Within DFT-r2SCAN, Ca5Ir2Bi (I4/mcm) is found to have an interband ε2 (0.5 eV) of 37, an interband ε2 (0.75 eV) of 22, an interband ε2 (1 eV) of 20, an interband ε2 (1.25 eV) of 14, an interband ε2 (1.5 eV) of 8.6 and an interband ε2 (2 eV) of 9.7.
Within r²SCAN+rVV10, Y5ZrSb6 (C2/m) is found to have an interband ε2 (0.5 eV) of 5.4, an interband ε2 (0.75 eV) of 6.9, an interband ε2 (1 eV) of 8.8, an interband ε2 (1.25 eV) of 9.0, an interband ε2 (1.5 eV) of 10 and an interband ε2 (2 eV) of 14.
La3Rh2Ge7 (Cmmm) was studied in DFT-r2SCAN, where its interband ε2 (3 eV) equals 13 and its interband ε2 (5 eV) equals 8.9.
Within DFT-r2SCAN, Ti2Ni3Cu2 (C2/m) is found to have an interband ε2 (3 eV) of 23 and an interband ε2 (5 eV) of 8.6.
MgPd2Ga2 (C2/c) was studied in DFT-r2SCAN, where its interband ε2 (3 eV) equals 10 and its interband ε2 (5 eV) equals 6.6.
LaCuP2 (Fmm2) was studied in DFT-r2SCAN, where its interband ε2 (3 eV) equals 17 and its interband ε2 (5 eV) equals 9.3.
NbWIr6 (P4/mmm) was studied in DFT-r2SCAN, where its interband ε2 (3 eV) equals 35 and its interband ε2 (5 eV) equals 14.
Sr2ZnAl7 (P-4m2) was studied in DFT-r2SCAN, where its interband ε2 (0.5 eV) equals 40, its interband ε2 (0.75 eV) equals 33, its interband ε2 (1 eV) equals 21, its interband ε2 (1.25 eV) equals 19, its interband ε2 (1.5 eV) equals 20 and its interband ε2 (2 eV) equals 32.
Within DFT-r2SCAN, Ba4Pt3Ga (Pmm2) is found to have an interband ε2 (0.5 eV) of 35, an interband ε2 (0.75 eV) of 21, an interband ε2 (1 eV) of 16, an interband ε2 (1.25 eV) of 13, an interband ε2 (1.5 eV) of 14 and an interband ε2 (2 eV) of 14.
Within r²SCAN+rVV10, InSnBi2 (Fm-3m) is found to have an interband ε2 (3 eV) of 11 and an interband ε2 (5 eV) of 2.5.
Within DFT-r2SCAN, Zr5Zn3 (P4/mmm) is found to have an interband ε2 (0.5 eV) of 43, an interband ε2 (0.75 eV) of 41, an interband ε2 (1 eV) of 31, an interband ε2 (1.25 eV) of 27, an interband ε2 (1.5 eV) of 25 and an interband ε2 (2 eV) of 26.
Within DFT-r2SCAN, Pd8Ga2P (P4/mmm) is found to have an interband ε2 (0.5 eV) of 41, an interband ε2 (0.75 eV) of 27, an interband ε2 (1 eV) of 34, an interband ε2 (1.25 eV) of 45, an interband ε2 (1.5 eV) of 42 and an interband ε2 (2 eV) of 28.
Fe2CoPd3 (Cmmm) was studied in DFT-r2SCAN, where its interband ε2 (0.5 eV) equals 27, its interband ε2 (0.75 eV) equals 25, its interband ε2 (1 eV) equals 29, its interband ε2 (1.25 eV) equals 32, its interband ε2 (1.5 eV) equals 31 and its interband ε2 (2 eV) equals 24.
Ti3Mo2In (P4/mmm) was studied in DFT-r2SCAN, where its interband ε2 (0.5 eV) equals 60, its interband ε2 (0.75 eV) equals 35, its interband ε2 (1 eV) equals 30, its interband ε2 (1.25 eV) equals 27, its interband ε2 (1.5 eV) equals 27 and its interband ε2 (2 eV) equals 23.
Hf5Fe6Al (Immm) was studied in DFT-r2SCAN, where its interband ε2 (0.5 eV) equals 12, its interband ε2 (0.75 eV) equals 12, its interband ε2 (1 eV) equals 14, its interband ε2 (1.25 eV) equals 23, its interband ε2 (1.5 eV) equals 24 and its interband ε2 (2 eV) equals 22.
Within DFT-r2SCAN, La2MgZn3In4 (P-4m2) is found to have an interband ε2 (3 eV) of 16 and an interband ε2 (5 eV) of 5.6.
Within DFT-r2SCAN, SrNiPtGe2 (I-4m2) is found to have an interband ε2 (3 eV) of 11 and an interband ε2 (5 eV) of 6.6.
EuMgCdTl (F-43m) was studied in DFT-r2SCAN, where its interband ε2 (3 eV) equals 11 and its interband ε2 (5 eV) equals 3.6.
Within DFT-r2SCAN, Ni2PtCu (I4/mmm) is found to have an interband ε2 (0.5 eV) of 92, an interband ε2 (0.75 eV) of 55, an interband ε2 (1 eV) of 63, an interband ε2 (1.25 eV) of 41, an interband ε2 (1.5 eV) of 32 and an interband ε2 (2 eV) of 20.
Sc6GeTe3S2 (C2/m) was studied in DFT-r2SCAN, where its interband ε2 (0.5 eV) equals 31, its interband ε2 (0.75 eV) equals 8.8, its interband ε2 (1 eV) equals 4.3, its interband ε2 (1.25 eV) equals 6.0, its interband ε2 (1.5 eV) equals 13 and its interband ε2 (2 eV) equals 11.
CoNiZnAl (P4mm) was studied in DFT-r2SCAN, where its interband ε2 (0.5 eV) equals 44, its interband ε2 (0.75 eV) equals 29, its interband ε2 (1 eV) equals 34, its interband ε2 (1.25 eV) equals 30, its interband ε2 (1.5 eV) equals 26 and its interband ε2 (2 eV) equals 16.
VGeSb (P4/nmm) was studied in DFT-r2SCAN, where its interband ε2 (0.5 eV) equals 23, its interband ε2 (0.75 eV) equals 15, its interband ε2 (1 eV) equals 14, its interband ε2 (1.25 eV) equals 15, its interband ε2 (1.5 eV) equals 17 and its interband ε2 (2 eV) equals 25.
SrRhPdAs2 (I-4m2) was studied in DFT-r2SCAN, where its interband ε2 (3 eV) equals 8.4 and its interband ε2 (5 eV) equals 6.1.
Within DFT-r2SCAN, Sr2Rh4InSn3 (P-4m2) is found to have an interband ε2 (3 eV) of 7.3 and an interband ε2 (5 eV) of 4.9.
Within DFT-r2SCAN, Sr2Pd4CuGe3 (P-4m2) is found to have an interband ε2 (0.5 eV) of 67, an interband ε2 (0.75 eV) of 45, an interband ε2 (1 eV) of 28, an interband ε2 (1.25 eV) of 19, an interband ε2 (1.5 eV) of 15 and an interband ε2 (2 eV) of 9.3.
Y2PdPt5 (Pbam) was studied in DFT-r2SCAN, where its interband ε2 (0.5 eV) equals 26, its interband ε2 (0.75 eV) equals 15, its interband ε2 (1 eV) equals 10, its interband ε2 (1.25 eV) equals 11, its interband ε2 (1.5 eV) equals 21 and its interband ε2 (2 eV) equals 23.
Within r²SCAN+rVV10, La8As3Te4Se (R-3m) is found to have an interband ε2 (3 eV) of 5.0 and an interband ε2 (5 eV) of 8.8.
Ca2Os2I (P63/mmc) was studied in r²SCAN+rVV10, where its interband ε2 (0.5 eV) equals 16, its interband ε2 (0.75 eV) equals 12, its interband ε2 (1 eV) equals 21, its interband ε2 (1.25 eV) equals 17, its interband ε2 (1.5 eV) equals 7.7 and its interband ε2 (2 eV) equals 5.5.
Within DFT-r2SCAN, Sc2Zn15Ga2 (R-3m) is found to have an interband ε2 (0.5 eV) of 67, an interband ε2 (0.75 eV) of 56, an interband ε2 (1 eV) of 53, an interband ε2 (1.25 eV) of 39, an interband ε2 (1.5 eV) of 35 and an interband ε2 (2 eV) of 32.
Sr2Ir2Ga (C2/c) was studied in DFT-r2SCAN, where its interband ε2 (3 eV) equals 12 and its interband ε2 (5 eV) equals 5.3.
Within DFT-r2SCAN, Zr2CoNi (P-1) is found to have an interband ε2 (0.5 eV) of 64, an interband ε2 (0.75 eV) of 46, an interband ε2 (1 eV) of 41, an interband ε2 (1.25 eV) of 37, an interband ε2 (1.5 eV) of 32 and an interband ε2 (2 eV) of 23.
Within DFT-r2SCAN, SrCa3Sn12 (P4/mmm) is found to have an interband ε2 (0.5 eV) of 196, an interband ε2 (0.75 eV) of 135, an interband ε2 (1 eV) of 86, an interband ε2 (1.25 eV) of 47, an interband ε2 (1.5 eV) of 39 and an interband ε2 (2 eV) of 19.